Calculated properties

[PET-MAD-S 1.6 (machine-learned potential)] IrCuIn2 [#47]: E_form = -0.05 eV/atom
[HSE] MoP2 [#227]: E_form = 0.61 eV/atom
[r²SCAN+D3(BJ)] MgGeO3 ilmenite (remark: doubtful: it includes the strain energy of another functional's geometry): E_form = -2.40 eV/atom [expt.: MgGeO3 (phase not stated): formation enthalpy = -2.5046 eV/atom (298 K)]
[DFT-LDA] SrB2Te4 [#66] (remark: doubtful: it includes the strain energy of another functional's geometry): E_form = -0.23 eV/atom
[GGA-PBEsol] Ba3Hf2TiP6 [C2/m]: E_form = -1.10 eV/atom
[r²SCAN] TiSi2O6 [P-31m]: E_form = -2.99 eV/atom
[r²SCAN] NaAgF2 [P21/m]: E_form = -2.05 eV/atom
[SevenNet-l3i5 (machine-learned potential)] Na5InO4 [#10]: E_form = -1.31 eV/atom
[HSE] V2GaN [#166]: E_form = -0.76 eV/atom
[r²SCAN] CsCdBi [#129]: E_form = -0.45 eV/atom
[MACE-MPA-0 (machine-learned potential)] Hf2MoFe [#225]: E_form = -0.12 eV/atom
[HSE] In3GaSb4 [I-42m]: E_form = -0.23 eV/atom
[RPA@r²SCAN] ZrZnAl2 [#123]: E_form = -0.50 eV/atom
[rSCAN] Al6P2AsSb3 [#156] (remark: doubtful: it includes the strain energy of another functional's geometry): E_form = -0.43 eV/atom
[optB88-vdW] Hf5Zr3S4 [#8] (remark: doubtful: it includes the strain energy of another functional's geometry): E_form = -1.15 eV/atom
[r²SCAN+D3(BJ)] As2ZrO5 [#36] (remark: doubtful: it includes the strain energy of another functional's geometry): E_form = -2.11 eV/atom
[PET-MAD-S 1.6 (machine-learned potential)] Pb4MgS5 [#166]: E_form = -0.87 eV/atom
[GGA-PBEsol] Ba2YAlO5 [#74]: E_form = -3.12 eV/atom
[RPA@r²SCAN] LaZnGa2 [#166]: E_form = -0.50 eV/atom
[vdW-DF3-opt1] MgHfIrAl [#216]: E_form = -0.63 eV/atom
[r²SCAN+D4] In3AlAs3Sb [#25] (remark: doubtful: it includes the strain energy of another functional's geometry): E_form = -0.36 eV/atom
[AM05] CaLi2SiSTe3 [#8]: E_form = -0.88 eV/atom
[SOGGA] HfWSe2Te2 [P-6m2] (remark: doubtful: it includes the strain energy of another functional's geometry): E_form = -0.46 eV/atom
[r²SCAN+D3(BJ)-ATM] GaAlP2 [#25]: E_form = -0.62 eV/atom
[DFT-LDA] WCo [#123]: E_form = -0.02 eV/atom
[GGA-PBEsol] majindeite (Mg2Mo3O8) (remark: doubtful: the cells may differ in a second way, such as a distortion that only some of them made, so their differences needn't come from the stated change): E_form = -2.25 eV/atom
[r²SCAN+rVV10] Rb2TiCl4Br2 [#139]: E_form = -2.10 eV/atom
[GGA-PBEsol] Lu2CuAl3 [#8]: E_form = -0.43 eV/atom
[GGA-PBEsol] Hg3SeTe2 [#186]: E_form = -0.15 eV/atom
[TM] TaAsSe [#57]: E_form = -0.45 eV/atom
[GGA-PBEsol] PtCd3 [C2/m]: E_form = -0.15 eV/atom
[GGA-PBEsol] ScAlGa [#139]: E_form = -0.56 eV/atom